First-principles data

[r2SCAN] 2H-silver gallium oxide: density = 7.27 g/cm³, cohesive energy = 4.27 eV/atom